| compound | symmetry | method | result |
|---|---|---|---|
| hexagonal MnPtBe | P6₃/mmc, No. 194 | r²SCAN | ρ 11.29 g/cm^3; cohesive energy of the solid 4.81 eV atom⁻¹; density of states at the Fermi level 0.417 per eV per atom |
| cubic U₂Hf₆N₇ | Fm3̄m, No. 225 | r²SCAN | net spin moment 0.00 Bohr magnetons per atom |
| rhombohedral HfWC₂ | R3̄m, No. 166 | r²SCAN | formation energy from the elements -0.50 eV atom⁻¹ |
| orthorhombic CsB₂F₇ | P2₁2₁2, No. 18 | PBE | net spin moment 0.00 Bohr magnetons per atom |